Within optB88-vdW//rev-vdW-DF2, the reaction Ru(CH2CHCHCH2)(PhEt)* + O* → Ru(CH2CHCHCH)(PhEt)* + OH* on Ru(0001) precovered with 7.5 O per nm² (1.59 nm² cell, PhEt: ethylbenzene) (remark: the same calculation in rev-vdW-DF2 missed its lab check on clean surfaces' barriers; an adsorbate's ring lies on the surface, and has nearly left its metal; an adsorbed state may be short-lived; the barrier may be far too high, as the path may not begin at the reactant's lowest pose) is found to have an Ea relative to separately adsorbed reactants of 1.84 eV.

Within binary-encounter-Bethe (BEB) theory on Hartree-Fock orbitals with an ωB97M-V threshold, gaseous Ga(SMe)3 (name: tris(methanethiolato)gallium) (remark: this method missed its lab check) is found to have a maximum of the total ionization cross section σ_ion(E) for electron collisions of 22.5 Å².